DFT results

With r2SCAN+rVV10, we obtain for stibnite Sb2S3 an energy liberated on incorporation of O2 of 3.92 eV per molecule and a first-step O2 uptake by mass of 23.5 %. With r2SCAN+rVV10, we obtain for ordered InTe0.5S0.5 in Pm a ΔHf of -0.55 eV per atom. With DFT (r2SCAN), we obtain for CaPt2Si in R-3m a theoretical band gap of 0.00 eV. Calculations on Mg5Rh2Pt in P4/mmm with DFT (r2SCAN) yield a net spin moment of 0.00 Bohr magnetons per atom. With r2SCAN+U, we obtain for CrTiO3 in Cmmm an atomic volume of 10.9 Å3/atom. Calculations on CrS in C2/c with DFT (r2SCAN) yield a theoretical density of 4.18 g cm⁻³, a formation energy with respect to competing phases of 16 meV per atom and an E_coh per atom of 4.09 eV per atom. In experiments on it, the density is 4.09 g/cm³ (monoclinic, theoretical density). In experiments on CrS (phase not stated), the cohesive energy is 824 kJ/mol, or 4.27 eV per atom (heats of formation). Calculations on OsOF3 in P4_2/mnm with r2SCAN+rVV10 yield a theoretical density of 6.99 g cm⁻³, a formation energy with respect to competing phases of 69 meV per atom and an E_coh per atom of 4.53 eV per atom. Calculations on Sr5V2P2O6 in P6_3/mmc with r2SCAN+U yield a largest site-resolved magnetic moment of 0.44 Bohr magnetons, a μ0M of 0.00 T and an E(lowest non-FM order) − E(FM) of -39.7 meV per magnetic atom. With DFT (r2SCAN), we obtain for LiGdAu2P2 in P-3m1 a theoretical band gap of 0.00 eV. Calculations on Cs2SrMgBi2 in P21/m with r2SCAN+rVV10 yield a theoretical density of 5.09 g cm⁻³, a formation energy with respect to competing phases of 25 meV per atom and an E_coh per atom of 2.49 eV per atom. With r2SCAN+rVV10, we obtain for AuS2I in C2/m a theoretical smallest direct band-gap energy Eg,dir of 1.03 eV. Calculations on Ti2Ni4Al3 in R-3m with DFT-PBE yield a bulk modulus B0 of 142 GPa. Calculations on RbLaI2Br2 in R-3m with DFT (r2SCAN) yield a ΔHf of -1.95 eV per atom. With r2SCAN+rVV10, we obtain for Sn5Sb2Te8 in I4/mmm a ΔHf of -0.20 eV per atom. With r2SCAN+U, we obtain for CsFeSiO4 in P31c a largest site-resolved magnetic moment of 3.82 Bohr magnetons, a μ0M of 0.00 T and an E(lowest non-FM order) − E(FM) of -12 meV per magnetic atom. Calculations on NaBeCrF5 in C2/c with r2SCAN+U yield a net spin moment of 0.00 Bohr magnetons per atom.